DFT results

crystal	system	functional	remark	zero-point energy correction to the reaction enthalpy [kJ/mol]
gas-phase reaction HfCl4 + SiH3OSiOSiH3 → Hf(SiCl(OSiH3)2)Cl3	second reactant: a molecular model of a twofold Si, which is a silylene; surface modeled: silica	ωB97X-D3(BJ)	the new group bends back onto the metal, which a surface may not allow	5.5